First-principles data

Q: What does r2SCAN+rVV10 give for monoclinic copper bismuth antimonide (CuBiSb2) (C2/m, no. 12)?
A: The formation energy from the elements is 0.03 eV per atom.

Q: What does r²SCAN give for tetragonal zinc molybdenum sulfide (ZnMoS4) (I-4, no. 82)?
A: The formation energy from the elements is -0.53 eV per atom.

Q: What does r²SCAN give for hexagonal zinc titanium molybdenum nitride (Zn2TiMoN4) (P63mc, no. 186)?
A: The formation energy from the elements is -0.70 eV per atom.

Task: estimate the r2SCAN+U result for triclinic thallium nickel indium iodide (TlNiInI6) (P-1, no. 2).
Answer: formation energy from the elements -0.55 eV per atom

Q: What does r²SCAN give for orthorhombic gallium titanium oxide (Ga2TiO2) (C2221, no. 20)?
A: The formation energy from the elements is -1.94 eV per atom.

Task: estimate the r²SCAN result for tetragonal manganese cobalt aluminum germanide (Mn2CoAl2Ge) (P4/mmm, no. 123).
Answer: formation energy from the elements -0.26 eV per atom

Q: What does r2SCAN+rVV10 give for orthorhombic lanthanum cobalt titanium sulfide (La2CoTiS5) (Pnma, no. 62)?
A: The formation energy from the elements is -1.92 eV per atom.

Q: What does r²SCAN give for orthorhombic intermetallic Mn4Al9 (Fmm2, no. 42)?
A: The formation energy from the elements is -0.16 eV per atom.